| compound | system | method | remark | ¹⁷O quadrupole coupling constant (C_Q) [MHz] | asymmetry ηQ of the quadrupole coupling tensor |
|---|---|---|---|---|---|
| InGaZnO₄ in the amorphous state | O atom (bonded to 1 In and 3 Zn; 3.28 Å from the defect) at an O vacancy (charge +2; the missing O was bonded to 1 In and 3 Zn; nearest metals Zn at 2.0 Å, Zn at 2.1 Å, In at 2.3 Å, Zn at 2.6 Å and In at 3.2 Å) | DFT (r2SCAN) | such values missed their lab check; a learned potential made the glass | -2.75 | 0.59 |